Compound	Space group	Theory	Result
RhIn$_2$	Cmc2$_1$, No. 36	PBEsol	elastic-constant Debye temperature T$_D$ 233.6 K
Sr$_2$ScSbO$_6$	C2/m, No. 12	PBE0-1/3	isotropic shear modulus μ (Hill approximation) 82.23 GPa; VRH-averaged elastic modulus E 211.8 GPa; Poisson's ratio from the Hill-averaged bulk and shear moduli 0.288; isotropic aggregate V$_P$ 6.978 km/s; isotropic aggregate V$_S$ 3.810 km/s; elastic-constant Debye temperature T$_D$ 540.3 K